Simulation summary

[PBEsol] α-cristobalite SiO2(101) surface with 4.9 single silanol groups per nm², band of the scissor of OH2 bonded to La (one mode per cell) at the reacting site after the step La-O-H* + Hf(NMe2)4 → La-O-Hf(NMe2)3* + HNMe2 (earlier: LaCp3 binds at O-H and loses Cp as CpH, then H2O replaces the grafted group's Cp with OH, releasing CpH (twice)), lateral cell size 1.6 nm² (remark: not checked against measurements; another conformer than in r2SCAN+rVV10; other bonds also changed, which the equation doesn't show; the product may have lower forms): IR intensity per cell with the field normal to the surface = 14 km/mol